Calculations on the reaction Si-N + NH3 → Si-NH2 + H-N of one molecule with one Si-N bond in vitreous Si₄O₅N₂ (at one 1.81 Å bond picked for a low transition state, with the attacked Si bonded to 2 O and 2 N, and the leaving N to 3 Si at angles of 86° and 150° to the bond) with PBE0-D3(BJ) on r2SCAN+rVV10 geometries (remark: a learned potential made the glass) yield a calculated electronic gap of the cell at k = 0 before the gas molecule enters of 6.73 eV, a calculated reactant-state energy gap of the cell at the Gamma point (molecule alongside) of 6.41 eV, a calculated Γ-point band gap of the cell at the transition state of 5.93 eV and a calculated supercell band gap at Γ in the product state of 6.51 eV.

Calculations on the reaction P=O + HF → P(F)-OH of one molecule with one P=O bond in Si₃₂P₄O₇₄ model of phosphosilicate glass with one phosphorus atom per eight silicon atoms (at one 1.46 Å bond picked for a low transition state, with the attacked P bonded to 4 O, and the double bond's O to 1 P) with PBE0-D3(BJ) on r2SCAN+rVV10 geometries (remark: the glass is a bond-switching model; the highest of 2 saddles) yield a calculated Γ-point band gap of the cell at the transition state of 7.25 eV.

Calculations on the reaction Si-N + NH3 → Si-NH2 + H-N of one molecule with one Si-N bond in Si-rich a-SiN:H with 13 at.% H (Si₅₂N₅₆H₁₆ model) (at one 1.71 Å bond picked as typical, with the attacked Si bonded to 1 H and 3 N, and the leaving N to 3 Si at angles of 115° and 118° to the bond) with PBE0-D3(BJ) on r2SCAN+rVV10 geometries (remark: the glass is a bond-switching model; the attacked bond doesn't fully break) yield a calculated Γ-point band gap of the cell at the transition state of 4.01 eV and a calculated supercell band gap at Γ in the product state of 4.10 eV.

With PBE0-D3(BJ) on r2SCAN+rVV10 geometries, we obtain for the reaction Si-N + NH3 → Si-NH2 + H-N of one molecule with one Si-N bond in vitreous Si₂N₂O (at one 1.75 Å bond picked as typical, with the attacked Si bonded to 4 N, and the leaving N to 3 Si at angles of 90° and 151° to the bond) (remark: a learned potential made the glass) a calculated electronic gap of the cell at k = 0 before the gas molecule enters of 4.96 eV, a calculated reactant-state energy gap of the cell at the Gamma point (molecule alongside) of 5.04 eV and a calculated supercell band gap at Γ in the product state of 5.06 eV.

With PBE0-D3(BJ) on r2SCAN+rVV10 geometries, we obtain for the reaction Si-C + H2 → Si-H + H-C of one molecule with one Si-C bond in non-crystalline SiCN hydrogenated to 39 at.% H (cell formula Si₃₆N₂₂C₂₈H₅₄) (at one 1.92 Å bond picked as typical, with the attacked Si bonded to 2 N and 2 C, and the leaving C to 4 Si at angles of 98°, 106° and 108° to the bond) (remark: the glass is a bond-switching model) a calculated electronic gap of the cell at k = 0 before the gas molecule enters of 5.46 eV, a calculated reactant-state energy gap of the cell at the Gamma point (molecule alongside) of 5.51 eV, a calculated Γ-point band gap of the cell at the transition state of 5.03 eV and a calculated supercell band gap at Γ in the product state of 5.50 eV.

Calculations on the reaction Si-N + H2O → Si-OH + H-N of one molecule with one Si-N bond in a-SiBCN containing 8 at.% H (Si₂₈B₂₄N₅₄C₈H₁₀ cell) (at one 1.71 Å bond picked as typical, with the attacked Si bonded to 3 N and 1 C, and the leaving N to 1 H and 2 Si at angles of 114° and 128° to the bond) with PBE0-D3(BJ) on r2SCAN+rVV10 geometries (remark: the glass is a bond-switching model; this glass's gap and easiest reactions may be those of defects) yield a calculated electronic gap of the cell at k = 0 before the gas molecule enters of 3.82 eV and a calculated reactant-state energy gap of the cell at the Gamma point (molecule alongside) of 3.83 eV.

With PBE0-D3(BJ) on r2SCAN+rVV10 geometries, we obtain for the reaction Si-F + HCl → Si-Cl + HF of one molecule with one Si-F bond in FSG (SiOF) with 7 at.% F (modeled as Si₃₆F₈O₆₈) (at one 1.58 Å bond picked for a low transition state, with the attacked Si bonded to F at 1.58, O at 1.60, O at 1.61 and O at 1.61 Å, and the leaving F to 1 Si) (remark: the glass is a bond-switching model) a calculated electronic gap of the cell at k = 0 before the gas molecule enters of 8.47 eV, a calculated reactant-state energy gap of the cell at the Gamma point (molecule alongside) of 7.97 eV, a calculated Γ-point band gap of the cell at the transition state of 8.41 eV and a calculated supercell band gap at Γ in the product state of 8.32 eV.

With PBE0-D3(BJ) on r2SCAN+rVV10 geometries, we obtain for the reaction Si-Si + HCl → Si-Cl + H-Si of one molecule with one Si-Si bond in a-SiC:H with 42 at.% H (modeled as Si₄₀C₄₄H₆₀) (at one 2.28 Å bond picked for a low transition state, with the attacked Si bonded to 2 C and 2 Si, and the leaving Si to 3 C and 1 Si at angles of 103°, 112° and 117° to the bond) (remark: the glass is a bond-switching model) a calculated electronic gap of the cell at k = 0 before the gas molecule enters of 4.35 eV, a calculated reactant-state energy gap of the cell at the Gamma point (molecule alongside) of 4.30 eV, a calculated Γ-point band gap of the cell at the transition state of 4.39 eV and a calculated supercell band gap at Γ in the product state of 4.41 eV.

Calculations on the reaction Al-O + HBr → Al-Br + H-O of one molecule with one Al-O bond in vitreous Al₂O₃ (at one 1.72 Å bond picked for a low product, with the attacked Al bonded to 4 O, and the leaving O to 3 Al at angles of 127° and 148° to the bond) with r2SCAN+rVV10 (remark: a learned potential made the glass) yield a calculated electronic gap of the cell at k = 0 before the gas molecule enters of 4.31 eV.

Calculations on the reaction Si-N + HF → Si-F + H-N of one molecule with one Si-N bond in hydrogenated silicon nitride glass (SiN:H, H atomic fraction 20%) represented by Si₄₄N₆₂H₂₆ (at one 1.79 Å bond picked for a low transition state, with the attacked Si bonded to 1 H and 3 N, and the leaving N to 1 H and 2 Si at angles of 109° and 136° to the bond) with PBE0-D3(BJ) on r2SCAN+rVV10 geometries (remark: the glass is a bond-switching model) yield a calculated electronic gap of the cell at k = 0 before the gas molecule enters of 6.19 eV.

With PBE0-D3(BJ) on r2SCAN+rVV10 geometries, we obtain for the reaction Si-O + HF → Si-F + H-O of one molecule with one Si-O bond in amorphous MgSiO3 (at one 1.65 Å bond picked for a low transition state, with the attacked Si bonded to 4 O, and the leaving O to 1 Si and 2 Mg at angles of 93° and 113° to the bond) (remark: a learned potential made the glass; the molecule splits at another bond first) a calculated supercell band gap at Γ in the product state of 6.48 eV.

With PBE0-D3(BJ) on r2SCAN+rVV10 geometries, we obtain for the reaction Si-O + HCl → Si-Cl + H-O of one molecule with one Si-O bond in organosilicate glass (SiCOH) with 25% of its bridges as Si-CH₂-Si (Si₃₂C₁₆O₄₈H₃₂ model) (at one 1.62 Å bond picked as typical, with the attacked Si bonded to 4 O, and the leaving O to 2 Si at an angle of 144° to the bond) (remark: the glass is a bond-switching model) a calculated electronic gap of the cell at k = 0 before the gas molecule enters of 7.01 eV and a calculated reactant-state energy gap of the cell at the Gamma point (molecule alongside) of 7.04 eV.

Calculations on the reaction B-O + NH3 → B-NH2 + H-O of one molecule with one B-O bond in B- and P-doped silica glass with B:P:Si = 3:2:14 (simulated as Si₂₈B₆P₄O₇₅) (at one 1.36 Å bond picked for a low product, with the attacked B bonded to 3 O, and the leaving O to 1 B and 1 Si at an angle of 149° to the bond) with PBE0-D3(BJ) on r2SCAN+rVV10 geometries (remark: the glass is a bond-switching model) yield a calculated electronic gap of the cell at k = 0 before the gas molecule enters of 7.81 eV, a calculated reactant-state energy gap of the cell at the Gamma point (molecule alongside) of 7.58 eV, a calculated Γ-point band gap of the cell at the transition state of 7.53 eV and a calculated supercell band gap at Γ in the product state of 7.62 eV.

Calculations on the reaction Al-N + HBr → Al-Br + H-N of one molecule with one Al-N bond in amorphous AlN (at one 1.86 Å bond picked for a low transition state, with the attacked Al bonded to 4 N, and the leaving N to 4 Al at angles of 86°, 107° and 162° to the bond) with r2SCAN+rVV10 (remark: a learned potential made the glass; the molecule falls apart with no barrier; the attacked bond doesn't fully break) yield a calculated supercell band gap at Γ in the product state of 2.78 eV.

With PBE0-D3(BJ) on r2SCAN+rVV10 geometries, we obtain for the reaction Si-O + HF → Si-F + H-O of one molecule with one Si-O bond in OH-containing amorphous SiO₂ (OH/Si molar ratio 1/6, cell composition Si₃₆O₇₅H₆) (at one 1.61 Å bond picked for a low transition state, with the attacked Si bonded to 4 O, and the leaving O to 2 Si at an angle of 130° to the bond) (remark: the glass is a bond-switching model; the attacked bond doesn't fully break) a calculated Γ-point band gap of the cell at the transition state of 8.24 eV and a calculated supercell band gap at Γ in the product state of 8.07 eV.

With r2SCAN+rVV10, we obtain for the reaction Si-N + NH3 → Si-NH2 + H-N of one molecule with one Si-N bond in vitreous Si₃N₄ (at one 1.74 Å bond picked as typical, with the attacked Si bonded to 4 N, and the leaving N to 3 Si at angles of 109° and 130° to the bond) (remark: a learned potential made the glass; the attacked bond doesn't fully break) a calculated supercell band gap at Γ in the product state of 3.29 eV.